First-principles data

Task: estimate the HSE03 result for Te on the Br site in CuGaBr₄ (copper gallium bromide) (space group I4̄) (1 out of 20).
Answer: calculated width of the largest electronic gap close to E_F 1.736 eV, calculated E_LUMO − E_HOMO 1.286 eV and total spin moment per cell 1 μB

Task: estimate the RS-DDH result for K on the Rb site (next to 2 Br and 4 Cl) in Rb₄Cl₃Br (space group I4/mmm) (1 out of 16).
Answer: calculated width of the largest electronic gap close to E_F 7.936 eV and calculated E_LUMO − E_HOMO 7.936 eV

Task: estimate the DD-r2SCANH result for a neutral Ag-on-Cr antisite defect in Rb₂AgCrCl₆ (rubidium silver chromium chloride) (space group Fm3̄m) (40-atom supercell) (remark: doubtful).
Answer: total spin moment per cell 11 μB

Task: estimate the DFT-r2SCAN result for Hf on the Ta site (site 2 of 2) in 6R-tantalum diselenide (Hf doping level: 25%).
Answer: electronic density of states near the Fermi level (within about 0.4 eV) 0.489 states/eV per atom

Q: What does r2SCAN+D3(BJ)-ATM give for P on the C site in Sc₅C (scandium carbide) (space group R3̄m) (1 out of 4)?
A: The energy of substitution is -0.55 eV.

Task: estimate the DFT-r2SCAN result for a neutral Li vacancy in LiFeO3 (space group R-3) (40-atom cell).
Answer: total spin moment per cell 1 μB and largest on-site spin moment 2.444 μB

Q: What does OFR2 give for the neutral Pt vacancy in Mn-Fe-Pt-Ni compound MnFePtNi (space group Imm2) (32-atom supercell)?
A: The electronic density of states near the Fermi level (within about 0.4 eV) is 1.097 states/eV per atom, the spin polarization ratio near the Fermi energy is -5.19 %, the total spin moment per cell is 1.662 μB and the largest on-site spin moment is 3.366 μB.

Q: What does DFT-HSE06 give for the (110) surface of ScHfN2 (space group P4/mmm) (11.2 Å film)?
A: The calculated E_gap is 0.00 eV.

Q: What does DFT-r2SCAN give for Cd on the Ag site (site 2 of 2) in Ag-La-Hg-Sn compound Ag₂La₄HgSn (space group Pmmm) (Cd doping level: 12.5%)?
A: The electronic density of states near the Fermi level (within about 0.4 eV) is 0.907 states/eV per atom.

Q: What does DFT-r2SCAN give for the (112̄0) facet of Fe-Pt compound FePt₂ (space group P6₃/mmc) (8.6 Å thin film) (remark: doubtful)?
A: The spin polarization ratio near the Fermi energy is -40.62 %.

Task: estimate the DFT (LDA) result for the neutral Ni vacancy in Ni₃Bi₂Se₂ (nickel bismuth selenide) (space group I2₁3) (28-atom supercell).
Answer: electronic density of states near the Fermi level (within about 0.4 eV) 0.406 states/eV per atom

Task: estimate the DFT-r2SCAN result for the (112̄0) facet of Mg₂Pb₂SnS₅ (magnesium lead tin sulfide) (space group R3̄m) (7.9 Å thin film).
Answer: ionization energy 5.09 eV

Task: estimate the DFT-PBEsol result for neutral interstitial N in Ag-Cu compound Ag₇Cu (space group Fm3̄m) (32-atom supercell, elemental reference states) (remark: doubtful).
Answer: ΔE_f 2.78 eV

Q: What does DFT (LDA) give for Nb substituting for Hf (site 2 of 3) in Hf3S4Te2 (space group P3m1) (1 in 12) (remark: doubtful: it includes the strain energy of another functional's geometry)?
A: The energy of substitution is 2.17 eV.

Task: estimate the DFT-HSE06 result for the (10-10) surface of Zr3CuAl3Si2 (space group P-62m) (5.8 Å film).
Answer: electronic density of states near the Fermi level (within about 0.2 eV) 0.556 states/eV per atom

Q: What does HISS give for the (100) surface of Cd3SnSe4 (space group I-42m) (9.4 Å film)?
A: The electron affinity (EA) is 5.19 eV.

Q: What does DFT-HSE06 give for Nb on the Sn site in rocksalt tin monoselenide (space group Fm3̄m) (1 out of 16) (remark: doubtful: the moment doesn't fit the electron count, so bands are partly filled on this k-mesh)?
A: The calculated E_LUMO − E_HOMO is 0.000 eV, the total spin moment per cell is 3.25 μB and the largest on-site spin moment is 2.187 μB.

Task: estimate the DFT-r2SCAN result for the (100) facet of LaPtAlSi₂ (lanthanum platinum aluminum silicide) (space group I4mm) (13.0 Å thin film).
Answer: electronic density of states near the Fermi level (within about 0.2 eV) 0.282 states/eV per atom

Q: What does DFT-r2SCAN give for the Cs-Rb-Hg compound CsRbHg₂ (space group P1̄)?
A: The average bond length from Rb to its 13 closest atoms is 4.186 Å.

Q: What does TM give for the neutral Ta vacancy (15-fold site) in Ta-V compound Ta₄V₃ (space group P6/mmm) (28-atom supercell, V-rich conditions) (remark: doubtful: it includes the strain energy of another functional's geometry)?
A: The ΔE_f is 5.01 eV.

Task: estimate the DFT-r2SCAN result for Cd substituting for Al (site 1 of 6) in RuCu3Al6 (space group P3m1) (1 in 18).
Answer: electronic density of states near the Fermi level (within about 0.4 eV) 0.220 states/eV per atom

Task: estimate the TASK result for Zr on the Y site (9-fold site) in Y₂I₃ (yttrium iodide) (space group C2/m) (1 out of 12).
Answer: total spin moment per cell 1 μB and largest on-site spin moment 1.016 μB

Q: What does DFT-PBEsol give for a (101) film of CaCoSb₂ (calcium cobalt antimonide) (approximately 8 Å thick, indexed in the ordered unit cell, with Bi on the outermost Sb sites)?
A: The calculated E_gap is 0.00 eV.

Q: What does r2SCAN+rVV10 give for a double perovskite NbScSr₂O₆(010) slab (space group P2₁/c) (11.4 Å thin film) (remark: doubtful: it includes the strain energy of another functional's geometry)?
A: The surface energy is 1.53 J m-2.